First-principles data

At the DD-PBE0 on HSE06 geometries level, a Cl substitutional on N in wurtzite AlN (P6_3mc) (charge +1, spin 1/2, about Cs symmetry, nucleus: Al with 4 N at 1.87 to 1.90 Å, 3.32 Å from the atom with the most spin) shows a quadrupole coupling constant CQ(²⁷Al) of -1.87 MHz and a N↑ − N↓ in the atom's Voronoi cell of 0.011 electrons.

At the PBEsol on HSE06 geometries level, a vacancy of Al in α-Al2O3 (R-3c) (charge +2, spin 3/2, about C1 symmetry, nucleus: Al with 6 O at 1.82 to 1.99 Å, 1.94 Å from the atom with the most spin) (remark: a lower, rearranged state exists; the state is in doubt) shows a quadrupole coupling constant CQ(²⁷Al) of 3.33 MHz and a N↑ − N↓ in the atom's Voronoi cell of -0.003 electrons.